Computed values

[PET-OMat-S (machine-learned potential)] ZrTiN2 (R-3m), +1% biaxial strain in the (0001) plane: strain energy per atom = 2.736 meV per atom, half-trace of the in-plane stress tensor (compression negative) = 4.012 GPa
[DFT-PBEsol] ZrSiO₄ (zirconium silicate) (#3): calculated minimum vertical band gap = 4.779 eV